| compound | space group | system | functional | result |
|---|---|---|---|---|
| P$_3$Tc$_2$ | - | film, in (100) orientation,, thickness of about 10 Å, with substitution of the outermost P by Sb | PBEsol | nearest-neighbor distance averaged over all atoms 2.392 Å; thickness between the outermost atoms 9.886 Å; separation between a replacement atom and the closest atom in the rest of the thin film 2.729 Å |
| (100) CGaTi$_3$ surface | P4/mbm, no. 127 | 8.7 Å thick | HSE06 | calculated band gap E$_g$ 0.00 eV |
| Li2O | Fm-3m | Sn substituting for Li, 1 in 16 | HSE06 | average distance from the dopant site to its 4 nearest neighbors 2.352 Å; relative variation of the volume per atom 18.11 % |
| (100) Ir$_2$Pt surface | I4/mmm, no. 139 | 9.6 Å thick | r²SCAN | nearest-neighbor distance averaged over all atoms 2.618 Å; slab thickness between the outermost nuclei 7.941 Å; shortest interatomic contact 2.578 Å |